First-principles data

r²SCAN+SOC run on In2CuAu8 in Immm, orthorhombic, neutral In_Au defect (12-fold site), 33-atom supercell finished: density of states within about 0.4 eV of the Fermi energy = 0.314 states/eV per atom
r2SCAN run on Pd4NiCuSn2 in Pmmm finished: density of states within about 0.4 eV of the Fermi energy = 0.389 states/eV per atom
HSE06 run on Pd9Ti2Ge in P4/mmm, tetragonal, neutral Ge_Ti defect, 48-atom supercell finished: density of states within about 0.4 eV of the Fermi energy = 0.219 states/eV per atom
rVV10 run on NiPt3Se8 in R-3m, rhombohedral, P_Se defect (next to 3 Pt), 1 of 32 replaced finished: density of states within about 0.4 eV of the Fermi energy = 0.318 states/eV per atom
HSE06 run on Al6Cu3Sr2 in P31m, trigonal, neutral N_i defect, 33-atom supercell finished: density of states within about 0.4 eV of the Fermi energy = 0.343 states/eV per atom
rev-vdW-DF2 run on Pb3CdS4 in Pm-3m, cubic finished: density of states within about 0.4 eV of the Fermi energy = 0.128 states/eV per atom, highest Γ-point phonon frequency of the simulation cell = 148.9 cm-1
r²SCAN+D3(BJ) run on SnTe2 in P6_3mc, hexagonal, Bi_Sn defect, 1 of 8 replaced finished: density of states within about 0.4 eV of the Fermi energy = 0.496 states/eV per atom
LDA run on TiTe5 in Cmcm (remark: doubtful) finished: density of states within about 0.4 eV of the Fermi energy = 0.262 states/eV per atom